Simulation summary

We ran r²SCAN+U on Ni6O7 [P-1, no. 2] and found that its maximum atomic magnetic moment μ_max is 1.66 μB, its spontaneous magnetization is 0.00 T and its energetic preference for ferromagnetism over the lowest-lying alternative ordering is -53 meV per magnetic atom.

When ZrNi5B2 [Immm, no. 71] is calculated with DFT-r2SCAN, the bulk elastic modulus is 238 GPa.

We ran DFT-r2SCAN on Hf3Pd4As4 [Immm] and found that its average volume per atom is 17.2 Å3/atom.

When NaAuSn [Pnma] is calculated with DFT-r2SCAN, the net spin moment is 0.00 μ_B/atom.

We ran DFT-r2SCAN on the neutral Va_Zr defect in ZrTi2O6 [P1, no. 1] and found that its ΔM_tot per vacancy is 2 μB.

We ran DFT-r2SCAN on NiFeV4O12 [P2/m, no. 10] and found that its crystallographic density D_x is 4.24 g cm⁻³, its energy relative to competing phases is 32 meV/atom, its cohesive energy of the solid is 5.71 eV/atom and its D(E_F) is 0.20 per eV per atom.

When LiAsF6 [R-3] is calculated with r²SCAN+rVV10, the crystallographic density D_x is 3.70 g cm⁻³, the energy relative to competing phases is -141 meV/atom and the cohesive energy of the solid is 3.88 eV/atom.

We ran HSEsol on Mg8Hg3CdSe12 [P1, no. 1] and found that its net spin moment is 0.00 μ_B/atom.

We ran the study of a defect (r²SCAN+rVV10, against HSE06's band edges) on the Na_i defect in Cd7ZnTe8 [F-43m, no. 216] and found that its mid-gap defect formation energy in the most favourable chemical-potential limit is 0.22 eV and its interstitial formation energy at mid-gap (elemental reference) is -0.98 eV.

When the (1-11) surface of Ca32Ti7MoN32 [P1] is calculated with DFT-PBEsol, the surface energy is 1.02 J/m^2.

We ran r²SCAN+U on Co2As2O7 [P21/c] and found that its computed direct band gap is 2.81 eV and its computed band gap in the presence of spin-orbit coupling is 2.81 eV.

We ran G0W0 from r²SCAN on CaGaH5 [P21, no. 4] and found that its computed electronic energy gap E_g in the G0W0 approximation is 6.78 eV.

When Fe3Al2Si4 [Cmcm, no. 63] is calculated with r²SCANh, the formation energy from the elements is -0.10 eV/atom.

We ran DFT-r2SCAN on BaAlBO4 [Cm, no. 8] and found that its optical dielectric constant calculated with r2SCAN is 2.85.

When Mg5O4(OH)2 [R-3m, no. 166] is calculated with r²SCAN+rVV10, the computed VBM–CBM gap is 5.24 eV.

We ran r²SCAN+rVV10 on the (0001) surface of nevskite (BiSe) [P-3m1] and found that its surface energy is 0.15 J/m^2.